First-principles data

H2O adsorbed on a free monolayer of MoS2, with one top S in 16 missing, coverage 0.72 per nm², intact by r²SCAN+rVV10 -> deformation energy of the surface 0.00 eV, energy cost of distorting the adsorbate from its free geometry to its adsorbed geometry 0.00 eV, adsorbate-slab interaction energy, excluding deformation energies -0.22 eV, nonlocal vdW term of the adsorption energy -0.11 eV, ΔZPE_ads 0.02 eV, top harmonic vibrational wavenumber of the adsorbate 3876 cm-1
gas-phase conversion of RhCl3 to Rh(NH2NH)Cl2 via protonolysis by N2H4 with release of HCl by ωB97X-D3(BJ) (remark: a ground state's spin is unsure) -> entropy change from separated reactants to the transition state on the singlet potential energy surface at 298 K and 1 bar -180.7 J/(mol K), zero-point energy correction to the activation enthalpy from separated reactants (singlet pathway) -4.4 kJ/mol
beta-Si3N4 (P63/m), Mg on Si's site, charge 0, spin 1, about Cs symmetry, nucleus: Si with 4 N at 1.72 to 1.73 Å, 4.12 Å from the atom with the most spin, mean of 3 alike by r²SCAN on HSE06 geometries -> site spin magnetisation (Voronoi-cell integration) -0.002 electrons
a-InGaZnO4 (cooling rate 3 K/ps), O atom (bonded to 1 In and 2 Ga; 2.71 Å from the defect) at interstitial H (charge -1; as H on metal; nearest metals Zn at 1.5 Å, Ga at 2.5 Å, Ga at 2.7 Å, In at 2.9 Å and Ga at 3.0 Å) by r²SCAN (remark: such values missed their lab check; a learned potential made the glass; usually not the lowest form at this charge; includes a lasting rearrangement of the glass) -> ¹⁷O quadrupole coupling C_Q (eQV_zz/h) 5.71 MHz, electric-field-gradient (EFG) asymmetry η 0.46
reaction Ru(EtCp)(dmpd)* → Ru(cyclo[C(CHCH3)CHCHCHCH])(dmpd)* + H* on Ru(0001) precovered with 0.6 dmpd per nm², 1.59 nm² cell, dmpd: 2,4-dimethylpentadienyl by optB88-vdW//rev-vdW-DF2 (remark: the same calculation in rev-vdW-DF2 missed its lab check on clean surfaces' barriers) -> forward activation barrier from the adsorbed reactant 0.48 eV
one nickel atom on free-standing monolayer 1H-WSe2 with oxygen in place of one selenium of the upper face by RPBE on r²SCAN+rVV10 geometries (remark: the same calculation in r2SCAN+rVV10 missed its lab check; a site away from the opening is lower) -> depth of the deepest binding site below the free-atom energy (positive if bound) 2.02 eV, energy change from an adatom on the pristine sheet to the most stable site -0.01 eV
substitutional Si on Co sites at the CoSi(001)/TiN(111) interface (B20 CoSi, Ti-terminated TiN), one antisite atom per 1.15 nm², matched at 6:15 surface cells, rotated by 0°, TiN strained by 1.5% and -2.4% by RPBE (remark: not checked against measurements; an idealized interface, with no sites tried inside the TiN; the interface was relaxed in a higher electronic state) -> energy of the solute at its most stable segregation site minus that on a substitutional site in bulk CoSi -1.98 eV
alpha-quartz SiO2, point defect Cu_i, charge 0, spin 1/2, about C2 symmetry, nucleus: O with 2 Si at 1.60 to 1.64 Å, 3.56 Å from the atom with the most spin, mean of 2 alike by HSE06 (remark: this charge is never the stable one) -> ¹⁷O A_iso -10.1 MHz, ¹⁷O dipolar hyperfine coupling T (A∥ = a_iso + 2T) -1.63 MHz, ¹⁷O nuclear quadrupole coupling e²Qq/h -5.46 MHz, EFG asymmetry (V_xx − V_yy)/V_zz 0.43, site spin magnetisation (Voronoi-cell integration) 0.011 electrons, N_s↑ − N_s↓ in the atom's PAW sphere 0.001 electrons
the reaction AlF2I* → AlFI* + F* on Al/Ni-terminated NiAl(110) by harmonic transition-state theory on rev-vdW-DF2 (remark: this method missed its lab check on barriers) -> log10 of the reverse rate constant in s⁻¹ at 300 °C, per site at unit coverages 12.5, log10 of the reaction probability per gas-surface collision at 300 °C 0.0
reaction CH3C(CH2)NH2(a) → CH2C(CH2)NH2(a) + H(a) on δ-Ni2Si(100), Ni termination, b < a < c axis convention by optB88-vdW//rev-vdW-DF2 (remark: not checked against measurements) -> Δ_rE for separately adsorbed species 0.33 eV
a free-standing (100) film of 6 cation layers cut from cubic (fluorite, Fm-3m) CeO2, with 2 H2O taken up on each face per 29 Å² cell by one-shot HSE06 on r²SCAN+rVV10 orbitals and geometries (remark: the same calculation in r2SCAN+rVV10 missed its lab check) -> surface energy (mean of both faces, relative to the crystal and free H2O at 0 K) 0.04 J/m2, mean H2O uptake energy per molecule, relative to the adsorbate-free film (negative if downhill) -1.354 eV
Al0.25Ga0.75As grown pseudomorphically on GaAs(001), mean line of the regular As atoms inside the Al0.25Ga0.75As in a stack by PBEsol ΔSCF on HSE06 geometries (remark: one small model of the interface; the alloy is an ordered stand-in; includes this model's interface dipole) -> As 3d XPS chemical shift relative to the free AsH3 molecule (solid referred to the valence band edge of GaAs, molecule to the vacuum level) -7.98 eV
the product complex of the gas-phase reaction Si(CH3)3(OCH3) + Si(O)(OSiH3)3 → Si(CH3)3(OCH2) + Si(OH)(OSiH3)3, doublet; second reactant: a molecular model of a non-bridging oxygen, which is an Si-O radical; surface modeled: silica by ωB97X-D3(BJ) -> entropy relative to the separated reactants at 298 K and 1 bar -209.7 J/(mol K), q_Hirshfeld (first reactant fragment) 0.27 e, excess of spin-up over spin-down electrons on the first reactant's atoms 0.96
gaseous GeCl3(NC4H8), name: trichloro(pyrrolidino)germane by ωB97M-V//ωB97X-D3(BJ) (remark: not checked against measurements) -> IP_vert 9.05 eV, adiabatic ionisation energy 8.17 eV, electron affinity (adiabatic) 1.41 eV, anion VDE 3.15 eV
dissociation of an isolated RuO2I molecule into RuOI and O⁻ upon capture of a free electron by B2GP-PLYP-D3(BJ)//ωB97X-D3(BJ) (remark: not checked against measurements; a ground state's spin is unsure) -> thermochemical onset at 0 K 4.14 eV
amorphous Ga-Zn oxide (Ga:Zn = 1:1), O atom (bonded to 2 Ga and 1 Zn; 2.75 Å from the defect) at an O vacancy holding one H (charge +1; as H on metal; the missing O was bonded to 2 Ga and 2 Zn; nearest metals Ga at 1.8 Å, Zn at 2.0 Å, Ga at 2.5 Å, Zn at 2.7 Å and Zn at 2.9 Å) by r²SCAN (remark: such values missed their lab check; a learned potential made the glass) -> ¹⁷O quadrupole coupling C_Q (eQV_zz/h) -3.83 MHz, electric-field-gradient (EFG) asymmetry η 0.88
regular Si-N bond near the interface of Si2N2O on Si(001), 2.2 Å into the amorphous Si2N2O from interface 1, total charge 0, reaction: Si-N + H2 → Si-H + H-N by r²SCAN+rVV10 (remark: one path at one site in one model; not checked against measurements) -> forward reaction barrier 0.84 eV, backward barrier 1.67 eV, energy change of the reaction (products minus reactants) -0.82 eV
surface reaction CCHCHCHCHC(a) → CCHCHCHCC(a) + H(a) on the Si termination of TiSi(210) (unit cell axes b < c < a) by harmonic transition-state theory on RPBE//rev-vdW-DF2 -> base-10 logarithm of the forward reaction rate constant in s⁻¹ at 200 °C 0.0, base-10 logarithm of the forward reaction rate constant in s⁻¹ at 300 °C 2.3, base-10 logarithm of the forward reaction rate constant in s⁻¹ at 400 °C 4.0, log10 of the reverse rate constant in s⁻¹ at 300 °C, per site at unit coverages 6.7
unpassivated, adsorbate-free Si(001) surface, 2×1, reaction Ge2H6(g) → GeH3* + GeH3* (dissociative adsorption; the two halves go to facing atoms of two dimer rows) at whichever two nearby dimer atoms give the lowest path (bare Si and bare Si), 2.36 nm² cell by RPBE//r²SCAN+rVV10 (remark: r2SCAN+rVV10 missed its lab check on barriers; a state with two lone dangling bonds may have a lower, spin-polarized form) -> barrier height referenced to the adsorbed state 0.73 eV, transition state energy with respect to the isolated reactants 0.79 eV, reverse activation barrier E_a(rev) 2.02 eV, ΔE‡_overall, largest rise from any state to a subsequent one 0.79 eV
isolated Mo adatom on Mo(110) with 0.25 ML of Pd substituted into the surface layer by PBEsol (remark: the same calculation in r2SCAN+rVV10 missed its lab check on metal adatoms; the added element's arrangement is assumed) -> ΔE_ads from the free atom (negative = exothermic) -5.927 eV
wurtzite-type GaN with calcium substituted on 16.7% and titanium on 16.7% of the cation sites, (0001) film at -2% biaxial strain, one quasi-random Ga32Ca8Ti8N48 cell by r²SCAN+rVV10 -> average QTAIM atomic charge of Ga 1.64 e, average QTAIM atomic charge of Ca 1.44 e, average QTAIM atomic charge of Ti 2.01 e, average QTAIM atomic charge of N -1.67 e
the gas-phase dissociative electron attachment e⁻ + PdCl2(PMe3) → PdCl2⁻ + PMe3 by r²SCAN-D4//ωB97X-D3(BJ) (remark: not checked against measurements) -> thermochemical onset at 0 K -0.57 eV
CH4 adsorbed on aminated monoclinic HfO2(001), with 3.8 bridging NH2 and 3.8 bridging OH per nm², coverage 0.95 per nm², intact by r²SCAN+rVV10 (remark: not checked against measurements; the surface is metastable, as it has a lower form) -> binding energy to the surface (negative if bound) -0.23 eV
the reaction CH3I* → CH3* + I* on Ni(111) by harmonic transition-state theory on rev-vdW-DF2 (remark: this method missed its lab check on barriers) -> base-10 logarithm of the forward reaction rate constant in s⁻¹ at 200 °C 8.1, base-10 logarithm of the forward reaction rate constant in s⁻¹ at 300 °C 9.0, base-10 logarithm of the forward reaction rate constant in s⁻¹ at 400 °C 9.6, log10 of the reverse rate constant in s⁻¹ at 300 °C, per site at unit coverages -3.3, log10 of the reaction probability per gas-surface collision at 300 °C 0.0